Computed values

At the r²SCAN+rVV10 level, Pd2Be5MgTe8 (P-4m2) shows a magnetic moment per atom of 0.00 μB/atom.
At the r2SCAN meta-GGA level, the (11-20) surface of PdAg2O3 (R3c) shows a work function of 5.62 eV.
According to TASK, CuYO2 (P2/c) has a computed band gap of 2.43 eV. In experiments on CuYO2 (phase not stated), the optical gap is 3.5 eV.
At the Ziman's formula (on r²SCAN's electron-phonon coupling, with PBEsol's spin-orbit correction) level, Mo3Ta (Immm) (spin-orbit: if heavy) shows a r2SCAN phonon-limited temperature coefficient of resistivity α at 300 K with any correction for spin-orbit coupling of 0.380 % per K.